Simulation summary

BaMg2LaCo in P4/mmm
functional: PBEsol
DOS within ~0.4 eV of EF: 0.773 states/eV per atom

Ca2HfZr3Ir4 in C222
functional: LDA
cell volume per atom: 21.2 A^3/atom

Sr2AlNbO6 in Fm-3m, germanium dopant on an aluminum site, 1 in 4
functional: PBEsol
remark: doubtful
total spin magnetic moment of the cell: 0.126 μ_B
largest local spin magnetic moment μ_spin: 0.032 μ_B

UBi2O6 in P-3m1, (10-10)-oriented surface, 10.0 Å film
functional: HISS
theoretical Eg^dir: 3.664 eV